compound & space group & system & method & result \\
\hline
BeO & P42/mnm & +1% biaxial strain in the (100) plane & SCAN & hole eff. mass (directional harmonic avg.) 1.214 mₑ; median optical transition energy E$_{med}$ 15.09 eV; total energy per atom referenced to zero strain 1.684 meV atom⁻¹; mean biaxial stress (tension positive) 4.470 GPa \\
C$_{6}$H$_{6}$N$_{2}$O$_{2}$S & P$\bar{1}$, #2 & - & r²SCAN+rVV10 & calculated minimum direct band gap 2.950 eV \\